Computed values

N12 predicts that a neutral Cl monovacancy (3-fold site) in EuCl2 [Pnma] (24-atom cell, Eu-rich) (remark: doubtful: it includes the strain energy of another functional's geometry) has a defect formation enthalpy ΔH_f of 0.87 eV.

DFT (PBEsol) gives a neutral La monovacancy (8-fold site) in La3Sn4Bi [I4/mcm] (32-atom cell, from the pure elements) a defect formation enthalpy ΔH_f of 2.48 eV.

SOGGA gives a neutral Al monovacancy (site 7 of 8) in TiW2MoAl12 [Pmm2] (32-atom cell, from the pure elements) (remark: doubtful: it includes the strain energy of another functional's geometry) a defect formation enthalpy ΔH_f of 1.47 eV.

DFT (PBEsol) predicts that a neutral As monovacancy in NaBeAs [P6_3/mmc] (54-atom cell, from the pure elements) has a defect formation enthalpy ΔH_f of 4.48 eV.

DFT (PBEsol) predicts that neutral interstitial Cd in Cd6S2Se3Te [Pm] (24-atom cell, from the pure elements) has a defect formation enthalpy ΔH_f of 2.27 eV.

PET-OMat-S (machine-learned potential) gives a neutral Si monovacancy (site 2 of 2) in NbSi4C5 [I-4m2] (50-atom cell, from the pure elements) a defect formation enthalpy ΔH_f of 4.68 eV.

SevenNet-l3i5 (machine-learned potential) predicts that a neutral Ba vacancy in BaAu2O2 [I41/amd] (30-atom cell, from the pure elements) has a defect formation enthalpy ΔH_f of 4.48 eV.

hybrid DFT (HSE06) gives a neutral Se monovacancy in PbSnSSe [P2/m] (32-atom cell, from the pure elements) (remark: doubtful: it includes the strain energy of another functional's geometry) a defect formation enthalpy ΔH_f of 1.69 eV.

DFT (r2SCAN) predicts that neutral interstitial Pd in K2PdS2 [Cmc2_1] (30-atom cell, from the pure elements) has a defect formation enthalpy ΔH_f of 1.17 eV.

vdW-DF2 predicts that a neutral Sn monovacancy (site 2 of 2) in TiSn2PtSe8 [P1] (24-atom cell, from the pure elements) (remark: doubtful: it includes the strain energy of another functional's geometry) has a defect formation enthalpy ΔH_f of 1.31 eV.

DFT (r2SCAN) predicts that a neutral Fe-on-Pt antisite in Fe2CoPt [I-4m2] (36-atom cell, from the pure elements) has a defect formation enthalpy ΔH_f of 0.71 eV.

r2SCAN+rVV10 predicts that neutral interstitial Ni in BaNi4Au8 [I4/mmm] (26-atom cell, from the pure elements) has a defect formation enthalpy ΔH_f of 2.41 eV.

DFT (PBEsol) predicts that neutral interstitial Cd in KAgCdS2 [P2/c] (30-atom cell, from the pure elements) has a defect formation enthalpy ΔH_f of 1.70 eV.

DFT (PBEsol) predicts that a neutral Ir-on-Ca antisite in CaIrSn3 [I4mm] (25-atom cell, from the pure elements) has a defect formation enthalpy ΔH_f of 3.13 eV.

SevenNet-l3i5 (machine-learned potential) gives a neutral Al-on-Sc antisite (8-fold site) in Sc4Ag2ZnAl [R-3m] (32-atom cell, from the pure elements) a defect formation enthalpy ΔH_f of 0.29 eV.

MACE-MPA-0 (machine-learned potential) predicts that a neutral Sr vacancy (next to 2 S and 4 Se) in Sr4SSe3 [P2/c] (32-atom cell, from the pure elements) has a defect formation enthalpy ΔH_f of 4.50 eV.

MS-PBEl predicts that a neutral La monovacancy in LaHfP2 [R-3m] (28-atom cell, from the pure elements) (remark: doubtful: it includes the strain energy of another functional's geometry) has a defect formation enthalpy ΔH_f of 3.90 eV.

DFT (r2SCAN) predicts that a neutral H interstitial defect in WRuNi2 [P4/mmm] (32-atom cell, from the pure elements) has a defect formation enthalpy ΔH_f of 0.32 eV.

rev-vdW-DF2 predicts that a neutral W monovacancy (site 3 of 3) in TaW3Se7Te [P3m1] (48-atom cell, from the pure elements) (remark: doubtful: it includes the strain energy of another functional's geometry) has a defect formation enthalpy ΔH_f of 4.47 eV.

DFT (PBEsol) predicts that a neutral Ni-on-Sb antisite (5-fold site) in La2Pd4NiSb3 [P-4m2] (30-atom cell, from the pure elements) has a defect formation enthalpy ΔH_f of 2.46 eV.

r2SCAN+rVV10 predicts that a neutral Sb vacancy in In3AlP2Sb2 [Fmm2] (32-atom cell, from the pure elements) has a defect formation enthalpy ΔH_f of 2.21 eV.

DFT (PBEsol) gives neutral interstitial Y in La6YS8 [I4/mmm] (30-atom cell, from the pure elements) a defect formation enthalpy ΔH_f of -1.68 eV.

DFT (PBEsol) gives a neutral H interstitial defect in LaAu10Ag2 [P-1] (26-atom cell, from the pure elements) a defect formation enthalpy ΔH_f of 0.48 eV.

hybrid DFT (HSE06) predicts that a neutral Sn monovacancy in BaAu2AlSn [P4/nmm] (30-atom cell, from the pure elements) (remark: doubtful: it includes the strain energy of another functional's geometry) has a defect formation enthalpy ΔH_f of 0.78 eV.